DFT results

According to DD-r²SCAN, titanium in an interstitial position (Tiᵢ) in monoclinic hafnium oxide (#14) (spin magnetic moments of 1 and 0 μB in charge states +3 and +2, respectively) (remark: the spin is unsure; a lower electronic state was found; such values missed their lab check) has a vertical emission energy for radiative capture of an electron by the defect in charge state +3 of 1.85 eV and a vertical photoionization energy for electron emission from charge state +2 of 3.83 eV.
According to HISS, the hydrogen-phosphorus pair (Hᵢ–P_Si) in β-silicon nitride (#176) (spin magnetic moments of 1 and 0 μB in charge states +1 and 0, respectively) (remark: it has rearranged away from the named sites; one charge is never the lowest (negative U); such values missed their lab check) has a vertical emission energy for radiative capture of an electron by the defect in charge state +1 of 3.30 eV, a vertical photoionization energy for electron emission from charge state 0 of 6.06 eV, a vertical emission energy for recombination of a valence band hole with the defect in charge state 0 of 0.56 eV and a vertical valence-band-to-defect transition energy, initial charge +1 of 3.33 eV.
According to DD-r²SCAN, substitutional gold on the silicon site (Au_Si) in alpha-quartz silica (#154) (spin magnetic moments of 0 and 1 μB in charge states -1 and -2, respectively) (remark: a lower electronic state was found; such values missed their lab check) has a vertical emission energy for radiative capture of an electron by the defect in charge state -1 of 0.55 eV, a vertical photoionization energy for electron emission from charge state -2 of 5.33 eV, a vertical emission energy for recombination of a valence band hole with the defect in charge state -2 of 5.25 eV and a vertical valence-band-to-defect transition energy, initial charge -1 of 10.03 eV.
According to HISS, tantalum in an interstitial position (Taᵢ) in 4H-silicon carbide (spin magnetic moments of 1 and 0 μB in charge states 0 and -1, respectively) (remark: such values missed their lab check) has a vertical emission energy for radiative capture of an electron by the defect in charge state 0 of 0.06 eV, a vertical photoionization energy for electron emission from charge state -1 of 0.94 eV, a vertical emission energy for recombination of a valence band hole with the defect in charge state -1 of 2.74 eV and a vertical valence-band-to-defect transition energy, initial charge 0 of 3.62 eV.
According to DD-r²SCAN, Ta on Si's site in diamond cubic Si (Fd-3m) (net spin 0 μB at charge +1 and 1 μB at charge 0) (remark: such values missed their lab check) has a vertical emission energy for radiative capture of an electron by the defect in charge state +1 of 0.33 eV, a vertical photoionization energy for electron emission from charge state 0 of 0.95 eV, a vertical emission energy for recombination of a valence band hole with the defect in charge state 0 of 0.20 eV and a vertical valence-band-to-defect transition energy, initial charge +1 of 0.82 eV.